Simulation summary

ωB97M-V//ωB97X-D3(BJ) run on gas-phase dissociative ionization e⁻ + IrCp(vtms)(CO) → IrCp(CO)⁺ + SiMe3(vinyl) + 2 e⁻, vtms: vinyltrimethylsilane (remark: not checked against measurements) finished: thermochemical threshold energy at 0 K = 9.58 eV
r²SCAN run on Ti5Si3 (space group P63/mcm), Br trapped at a vacancy of Si, Br next to 9 Ti and 2 Si finished: vibrational energy ħω of Br in the fixed host (lowest of three modes) = 17 meV, vibrational energy ħω of Br in the fixed host (middle of three modes) = 22 meV, vibrational energy ħω of Br in the fixed host (highest of three modes) = 26 meV
harmonic transition-state theory on RPBE//rev-vdW-DF2 run on reaction SiCl2F2* → SiCl2F* + F* on Ru/Si-terminated CsCl-type RuSi(110) precovered with 12.3 F per nm², A = 0.97 nm² (remark: the layer has a lower arrangement that the search missed; the surface itself rearranges; counts from the reactant's rearranged layer; may include a further rebuilding of the surface; only an estimate, as no saddle converged) finished: log10 of the reaction probability per collision from the gas (300 °C, if the layer doesn't block it) = -37.6
ωB97X-D3(BJ) run on gaseous V(O)Et3⁻, doublet, anion of: triethyloxovanadium finished: lowest Hirshfeld spin population on one ethyl ligand = 0.02, highest Hirshfeld spin population on one ethyl ligand = 0.03
r2SCAN ΔSCF on HSE06 geometries run on SiO2/Si0.75Ge0.25(110) system with the in-plane lattice parameter fixed to that of Si, Si atom (bonded to 4 O at 1.59 to 1.63 Å; bonded to the added O; 4.3 Å into the amorphous SiO2 from the interface) at a Si dangling bond (backed by three O) with added OH (charge 0; 4.5 Å into the amorphous SiO2 from the interface) in a stack (remark: atoms' shifts narrowly missed their lab check; one small model of the interface; the frozen core made Si's shifts 12% too large in test molecules; includes this model's interface dipole) finished: core-level Si 2p binding-energy shift (relative to the mean line inside the Si0.75Ge0.25 without the defect) = 3.48 eV
r2SCAN+rVV10 run on one O atom on free-standing monolayer h-BN with a divacancy (remark: not checked against measurements; roughly relaxed, and needn't be a minimum or a saddle) finished: energy relative to the free atom (held at the neck of the widest channel) = -7.90 eV
r²SCAN run on Si transport along the Σ9 (114)[1-10] symmetric tilt GB in bcc W (remark: this method missed its lab check) finished: energy of the substitutional Si above the most stable state of Si there = 0.00 eV, energy of the pair of substitutional Si and a vacancy on W sites above the most stable state of Si there = 1.86 eV, energy of the Si interstitial or interstitialcy above the most stable state of Si there = 0.55 eV
r2SCAN ΔSCF on r2SCAN+rVV10 geometries run on bare Ta(110), N atom (in C6H18N3Si; bonded to 2 C and Si, and to Ta of the surface; one of 2 alike) of reacted SiH(NMe2)3 (split into C6H18N3Si (on Ta) and H (on Ta)), coverage 0.81 per nm² (remark: not checked against measurements; other products may be lower) finished: core-level N 1s binding-energy shift (relative to N bonded to 2 C and Si in gaseous SiH(NMe2)3, after adding the adsorbate-free surface's work function) = 0.23 eV, initial-state part of the N 1s shift (relative to N bonded to 2 C and Si in gaseous SiH(NMe2)3, after adding the adsorbate-free surface's work function) = 2.72 eV, final-state (screening) part of the N 1s shift (relative to N bonded to 2 C and Si in gaseous SiH(NMe2)3, after adding the adsorbate-free surface's work function) = -2.49 eV
DD-r2SCAN run on hexagonal La2O3 (space group P-3m1), Si on La's site next to Zr on La's site, in its lowest form at each charge (remark: not checked against measurements) finished: relaxation volume (charge +2, Fermi level at the valence band top) = -8.0 Å³, relaxation volume (charge +2, Fermi level at the conduction band bottom) = -7.1 Å³, slope of the formation energy with tensile biaxial strain in the (001) plane (charge +2, Fermi level at the valence band top) = 464 meV/%, slope of the formation energy with tensile strain under uniaxial stress along [100] (charge +2, Fermi level at the valence band top, minimum over orientations) = 87 meV/%, slope of the formation energy with tensile strain under uniaxial stress along [100] (charge +2, Fermi level at the valence band top, maximum over orientations) = 90 meV/%
r²SCAN run on amorphous form of Ga2O3, O atom (bonded to 3 Ga; 2.91 Å from the defect) at interstitial H (charge -1; as a hydroxyl; nearest metals Ga at 2.4 Å, Ga at 2.6 Å, Ga at 2.8 Å, Ga at 2.8 Å and Ga at 2.9 Å) (remark: such values missed their lab check; a learned potential made the glass; metals trap two of the electrons) finished: quadrupole coupling C_Q of ¹⁷O = 6.15 MHz, field-gradient asymmetry η = 0.33
r2SCAN-D4/SMD//B3LYP-D4 run on the aqueous cleavage of the Ge-Ge bond of Ge(GeH3)(OH)2-GeH3 (a cluster model of germanium) by OH⁻, 6 further explicit waters, etchant at 1 mol/L, associative path (remark: this method missed its lab check; the change with temperature is unreliable; ωB97M-V's barriers for Ge and SiGe are far above those from measured etch rates) finished: log10 of the Eyring rate per bond in s⁻¹ (80 °C, 1 mol/L of etchant) = 3.4
transition-state theory on RPBE//r2SCAN+rVV10 run on GaP(110) (clean surface), reaction Bi(CH3)3(g) → Bi(CH3)2* + CH3* (dissociative adsorption; Bi(CH3)2 goes to the P atom and CH3 to the Ga atom) at two bonded surface atoms (bare Ga and bare P), simulation cell of area 1.25 nm² (remark: r2SCAN+rVV10 missed its lab check on barriers) finished: log10 of the rate of crossing the barrier in s⁻¹ (from the gas at 1 Torr, per free site, 400 °C) = -7.8, log10 of the rate of crossing the barrier in s⁻¹ (from the gas at 1 Torr, per free site, 550 °C) = -6.2, log10 of the rate of crossing the barrier in s⁻¹ (from the gas at 1 Torr, per free site, 700 °C) = -5.0
HSE06 run on ferroelectric orthorhombic HfO2, complex formed by an Al-for-Hf substitution and a Ti-for-Hf substitution (AlHf–TiHf), charge 0, spin 1/2, about C1 symmetry, nucleus: O with 1 Ti at 1.84 Å and 2 Hf at 2.23 to 2.37 Å, 2.76 Å from the atom with the most spin (remark: a lower, rearranged state exists; the electron may be partly the host's own) finished: principal ¹⁷O hyperfine value (smallest in size) = -1.18 MHz, principal ¹⁷O hyperfine value (middle in size) = -1.39 MHz, principal ¹⁷O hyperfine value (largest in size) = -18.7 MHz, core-polarization part of the isotropic ¹⁷O hyperfine coupling = 4.87 MHz
HSE06 run on cubic diamond (C), substitutional Li impurity (LiC), charge -2, spin 1/2, about C3v symmetry, nucleus: Li with 7 C at 1.70 to 2.40 Å, part of the defect, 1.86 Å from the atom with the most spin finished: isotropic ⁷Li hyperfine coupling a = 11.9 MHz, axial ⁷Li hyperfine coupling b (A∥ = a + 2b) = 6.26 MHz, quadrupole coupling eQVzz/h of ⁷Li = -0.63 MHz, field-gradient asymmetry η = 0.00, net spin on the atom (in its Voronoi cell) = 0.083 electrons, net s spin on the atom (in its PAW sphere) = 0.002 electrons
G0W0@ωB97X-D3(BJ)//ωB97X-D3(BJ) run on gaseous CrO2H(OiPr), name: hydrido(isopropoxo)dioxochromium (remark: not checked against measurements) finished: binding energy of occupied level 13 (counted from the highest, with levels of like energy grouped) = 15.6 eV, binding energy of occupied level 14 (counted from the highest, with levels of like energy grouped) = 16.4 eV, binding energy of occupied level 15 (counted from the highest, with levels of like energy grouped) = 17.1 eV, binding energy of occupied level 16 (counted from the highest, with levels of like energy grouped) = 20.2 eV, binding energy of occupied level 17 (counted from the highest, with levels of like energy grouped) = 23.2 eV, binding energy of occupied level 18 (counted from the highest, with levels of like energy grouped) = 25.2 eV
r2SCAN+rVV10 run on isolated W adatom at the B-type step (triangular microfacet) on Cu(111) (remark: the adatom is metastable, as it's lower once it enters or rearranges the surface; functionals disagree on its spin) finished: distance to the nearest Cu atom (at the step's foot) = 2.51 Å, Bader charge (at the step's foot) = 0.35 e, magnitude of its Hirshfeld spin moment (at the step's foot) = 2.92 μB
r2SCAN on r2SCAN+rVV10 geometries run on amorphous SiO2 of ordinary density, built by bond switching, one Xe atom, at one cell's lowest site, centred 3.22 Å from the nearest atom of the undisturbed glass, closest contact Xe to O 3.28 Å (remark: not checked against measurements; the glass is a bond-switching model) finished: solution energy (from the free gas, negative if bound) = 0.00 eV
LAK on r2SCAN+rVV10 geometries run on S-substituted 2H-MoSe2 (P63/mmc, 2.08% of Se replaced, N_S = 6.7×10²⁰ cm⁻³), neutral dopants periodically arranged in the layered bulk, cell fixed to the undoped r2SCAN+rVV10 one, spin-orbit interaction omitted (remark: the same calculation in HSE06 missed its lab check) finished: computed change in the band gap on doping (between the host-like band edges) = 0.000 eV
r²SCAN run on Al on the Si site at the coincidence interface between tetragonal WSi2(110) and Ta-terminated TaN(0001) in the WC structure, solute in place of Si, 1.0 Å away from the interface plane, areal density one solute per 0.71 nm², 4:9 cell matching, rotation angle 0.2°, TaN in-plane strains of 3.1% and 2.3% (remark: not checked against measurements; an idealized interface, with no sites tried inside the TaN) finished: segregation energy from a substitutional site in bulk WSi2 (negative if bound) = -0.18 eV
r²SCAN run on interstitial Mn in organosilicate glass (SiCOH) with a methyl-to-Si ratio of 1, charge state 0, averaged over cells (remark: not checked against measurements; the glass is a bond-switching model; an electronic state is unsure) finished: barrier to migrate 10 Å from its lowest site = 2.26 eV
rev-vdW-DF2 run on subsurface interstitial O under the Ru(10-11) surface, the most weakly bound atom of an adsorbed layer of 15.1 O atoms/nm² (10 per cell), with the others left on the surface, most stable site 2.15 to 4.3 Å deep (remark: this method missed its lab check on pure metals) finished: energy relative to O on the surface = 2.32 eV
HSE06 ΔSCF on r2SCAN geometries run on amorphous 3:2:1 indium-gallium-zinc oxide, O atom (neighbours In at 2.09 Å (which has 6 O), In at 2.20 Å (6 O), In at 2.23 Å (6 O), In at 2.53 Å (5 O); 2.5 Å from the defect) at an O vacancy holding two H (charge 0; as two H on metals; the missing O was bonded to 2 In and 1 Ga; nearest metals Ga at 2.0 Å, In at 2.0 Å, In at 2.2 Å, Ga at 3.2 Å and Ga at 3.4 Å) (remark: not checked against measurements; a learned potential made the glass) finished: core-level O 1s binding-energy shift (relative to its element's mean in the defect-free film) = -0.73 eV
HSE06 run on theta-Al2O3, O vacancy (VO), at the O site with 3 Al neighbors (average distance 1.83 Å), spin moment 1 μB in the +1 charge state and 0 μB in the 0 charge state, with the 0 charge state in a metastable structure (remark: one charge is never the lowest (negative U); such values missed their lab check) finished: relaxation energy (charge +1, from the geometry of charge 0) = 1.63 eV, Huang Rhys factor (charge +1, from the geometry of charge 0) = 31, effective phonon energy (charge +1, along the +1/0 configuration coordinate) = 46 meV, relaxation energy (charge 0, from the geometry of charge +1) = 1.56 eV, Huang Rhys factor (charge 0, from the geometry of charge +1) = 28, effective phonon energy (charge 0, along the +1/0 configuration coordinate) = 48 meV
optB86b-vdW on r2SCAN geometries run on WC (space group #187), Pt diffusion via vacancies, W-site substitutional–vacancy pair, vacancy also on the W site (remark: not checked against measurements; activation energies built on it missed their lab check) finished: migration barrier (within the (001) plane) = 4.10 eV, upper bound on the migration barrier (in all three dimensions) = 4.43 eV, top of the highest hop in which the guest moves (above the lowest guest-vacancy pair) = 3.59 eV
RPBE on rescaled r2SCAN geometries run on Ni3Si (space group Pm-3m), He trapped at a vacancy of Si (remark: not checked against measurements) finished: log10 of the vacancies per host atom needed to trap half of the He (100 °C) = -46.1, log10 of the vacancies per host atom needed to trap half of the He (400 °C) = -25.6, log10 of the vacancies per host atom needed to trap half of the He (800 °C) = -16.1
rev-vdW-DF2//r2SCAN+rVV10 run on initially bare monoclinic WO3(001), after replacing 5.5 O per nm² by S, reaction O(surface) + 1/2 S2(g) → S(surface) + 1/2 O2(g), 1.08 nm² cell (remark: not checked against measurements) finished: mean reaction energy (from zero up to this coverage) = 1.89 eV
ωB97X-D3(BJ) run on transition state for the gas-phase protolysis reaction SiH2I2 + CH3CH(CH3)OH → SiH2IOCH(CH3)2 + HI, singlet reaction channel finished: Si-I distance (breaking bond) = 2.93 Å, Si-I Mayer bond order (breaking bond) = 0.53, H-O distance (breaking bond) = 1.02 Å, H-O Mayer bond order (breaking bond) = 0.73, Si-O distance (forming bond) = 1.78 Å, Si-O Mayer bond order (forming bond) = 0.77
ωB97X-D3(BJ) run on reactant complex of the gas-phase abstraction Ni(dmap)2 + CH3 → Ni(CH3N(CH3)CH2C(CH3)O)(dmap) + CH4, doublet; dmap: 1-dimethylamino-2-propoxide finished: C-H distance (bond that the reaction breaks) = 1.11 Å, C-H Mayer bond order (bond that the reaction breaks) = 0.89, C-H distance (bond that the reaction forms) = 3.00 Å, C-H Mayer bond order (bond that the reaction forms) = 0.00
GGA-PBEsol run on clean Si(001)-2×1, band of the Si-C stretch of CH3 bonded to Si (one mode per cell) at the reacting site after the step SiH3CH3(g) → SiH2CH3* + H* (at the two atoms of one dimer (bare Si and bare Ge)), 2.4 nm² cell (remark: not checked against measurements; the product may have lower forms; rough, from few k-points) finished: infrared intensity (per cell, summed over both in-plane directions) = 18 km/mol
rev-vdW-DF2 run on the reaction AlH3(N(CH3)3)* → AlH3* + N(CH3)3* on Al/Co-terminated CoAl(110) precovered with 14.3 Al per nm², 0.91 nm² cell (remark: this method missed its lab check on clean surfaces' barriers; the clean surface was searched harder than the layer) finished: energy of the transition state less that on the clean surface, both relative to the gas = 1.67 eV
r²SCAN run on TaAl3 (space group #139), (101) facet, stepped D0₂₂ slab (17.5 Å), surface mesh 5.04 × 7.40 Å with 73° between the cell edges, Al atom 0.73 Å below the uppermost atom (remark: r2SCAN probably overstates the clean faces' magnetism) finished: Bader charge = 0.18 e, shortest Al-Al distance = 2.682 Å, atomic magnetic moment = 0.00 μB
r²SCAN run on a-InGaZnO4 at a low density of 5.24 g/cm³, O atom (bonded to 1 In, 1 Ga and 1 Zn; 2.90 Å from the defect) at an O vacancy with one H 2.8 Å away (charge -1; as H on metal; the missing O was bonded to 2 Ga and 2 Zn; the metals nearest to the vacant site are Ga at 1.5 Å, Ga at 1.6 Å, Zn at 2.5 Å, Zn at 2.8 Å and Ga at 3.6 Å) (remark: such values missed their lab check; a learned potential made the glass; metals trap two of the electrons, and in HSE06 such forms are almost never as stable as charge +1) finished: quadrupole coupling C_Q of ¹⁷O = 4.00 MHz, field-gradient asymmetry η = 0.26